Simulation summary

Compound	Space group	System	expt.	Method	Remark	Result
BeZn4S4Te	R3m	-3.6% uniaxial strain along [11-20], other dimensions held	-	HISS	-	theoretical band gap 1.4 eV
Sc2TiIr3	P2/m	-	-	r2SCAN	-	N(E) within ~0.4 eV of EF 0.515 states/eV per atom; highest Γ-point phonon frequency of the simulation cell 300.7 cm⁻¹
cubic Ba3GeO5	P-43m	-	-	HSE06	-	bulk modulus K 76 GPa
orthorhombic TaRuAl	Cmcm	-	-	PBEsol	-	longitudinal acoustic velocity (polycrystalline average) 5.564 km/s; shear sound speed (polycrystalline) 2.912 km/s; Debye temperature from elastic constants 388.9 K
orthorhombic BeCdSSe	Pmm2	-	-	r2SCAN	-	heat of formation -0.8 eV atom⁻¹
tetragonal Pb2VO4	I4/mmm	-	-	r2SCAN+rVV10	-	heat of formation -1.8 eV atom⁻¹
hexagonal Ni3N	P-6m2	-	Ni3N (P6322): formation enthalpy = 0.85 kJ/mol (298 K)	RPA@PBEsol	doubtful: it includes the strain energy of another functional's geometry	heat of formation 0.3 eV atom⁻¹
Ba2HgAsSb	P21/m	-	-	HSE06	-	bulk modulus K 28 GPa
Ni2CuIn	P4/mmm	-	-	HSE06	-	N(E) within ~0.2 eV of EF 0.227 states/eV per atom; Fermi velocity averaged over the Fermi surface 6.842 10⁵ m/s
tetragonal Y3PtNi2	P4/mmm	-	-	BEEF-vdW	-	volume 20 Å³ per atom
tetragonal Cr3MnGa2	P4mm	-	-	r2SCAN+SOC	-	N(E) within ~0.2 eV of EF 0.686 states/eV per atom
orthorhombic Nb2Sn	Fmmm	-	-	PBEsol	doubtful: it relaxed to a cell whose proportions differ from the given one's by over 8%	volume 19 Å³ per atom